BeAl2SiAs4 [I-42m, tetragonal]
functional: mBJ
directionally averaged hole effective mass (harmonic mean): 0.297 m0

MgCu2SiTe4 [I-42m]
functional: DFT-r2SCAN
directionally averaged hole effective mass (harmonic mean): 0.297 m0

Li2YScS4 [P2/m, monoclinic]
functional: DFT-r2SCAN
directionally averaged hole effective mass (harmonic mean): 0.788 m0
maximum phonon frequency at Γ (simulation cell): 342.1 cm-1

Sr2SiO4 (strontium orthosilicate) [Fddd, orthorhombic]
functional: DFT-PBEsol
remark: doubtful
directionally averaged hole effective mass (harmonic mean): 2.153 m0

YFClI [R3m, rhombohedral]
functional: rVV10
remark: doubtful
directionally averaged hole effective mass (harmonic mean): 0.655 m0

CsLuScF7 [Amm2, orthorhombic]
functional: DFT-r2SCAN
remark: doubtful
directionally averaged hole effective mass (harmonic mean): 4.971 m0

MgLu2SiO6 [R-3, rhombohedral]
functional: AM05
remark: doubtful
directionally averaged hole effective mass (harmonic mean): 2.204 m0

FrRuCl4F2 [P-1, triclinic]
functional: DFT-r2SCAN
remark: not the ground state; doubtful
directionally averaged hole effective mass (harmonic mean): 4.470 m0

Sr6HfO8 [Fm-3m]
functional: DFT-r2SCAN
remark: doubtful
directionally averaged hole effective mass (harmonic mean): 1.420 m0

AlAsO4 (aluminium arsenate) [I41/amd, tetragonal]
functional: r2SCAN+D4
remark: doubtful
directionally averaged hole effective mass (harmonic mean): 1.570 m0

RbAu3S2 [P-3m1, trigonal]
functional: WC
directionally averaged hole effective mass (harmonic mean): 0.540 m0

ordered Sn0.1Ge0.1Si0.8 [Cm, monoclinic]
functional: N12
directionally averaged hole effective mass (harmonic mean): 0.215 m0